formula; system; theory; remark; minimum segregation energy over all sites, relative to an interstitial site in bulk Cu (negative if bound) [eV]
C at the Cu(111)/Mo(110) coincidence interface; 1.11 nm² of interface per solute atom, supercell with 10:8 surface cells, rotation angle 5.3°, in-plane strains in Mo of 0.3% and -1.7%; PBEsol; "not checked against measurements; an idealized interface, with no sites tried inside the Mo"; -1.96